{"compound": "gamma-MoC", "space_group": "P-6m2", "system": "+2% biaxial strain in the (0001) plane", "method": "PET-OMAD-S (machine-learned potential)", "energy difference ΔE with respect to the unstrained lattice [meV per atom]": 15.71, "average in-plane stress (σ_xx + σ_yy)/2 (tensile > 0) [GPa]": 12.08}
{"compound": "Rb2Li2CaZnSe4", "space_group": "C222", "system": "+1.12% shear strain between [010] and [001]", "method": "r2SCAN", "energy difference ΔE with respect to the unstrained lattice [meV per atom]": 0.064, "shear stress [GPa]": 0.066}